Simulation summary

Crystal, System, Theory, Remark, ⁷¹Ga NMR quadrupolar coupling parameter C_Q [MHz], Asymmetry parameter of the nuclear quadrupole interaction
amorphous InGaZnO4 (a-InGaZnO4), "Ga atom (bonded to 4 O; 3.32 Å from the defect) at an O vacancy holding two H (charge 0; as two H on metals; the missing O was bonded to 3 In and 1 Zn; nearest metals In at 2.1 Å, In at 2.3 Å, Zn at 2.3 Å, In at 2.4 Å and Zn at 2.9 Å)", r²SCAN, such values missed their lab check; a learned potential made the glass; includes a lasting rearrangement of the glass, 19.0, 0.76